| Formula | System | Method | Remark | F 1s XPS chemical shift referenced to the F atom bonded to Mo in the free MoF6 molecule [eV] |
|---|---|---|---|---|
| clean m-HfO2(001) | F atom (in F4Mo; bonded to Mo; F-Mo 1.80 Å) of reacted MoF6 (split into F4Mo (on Hf and O) and 2 × F (on Hf)), coverage 0.95 × 10¹⁴ cm⁻² | HSE06 ΔSCF on r²SCAN+rVV10 geometries | not checked against measurements; the surface is metastable, as it has a lower form; other products may be lower; less sure, as electrons probably drifted into a level that the hole pulls down | -1.37 |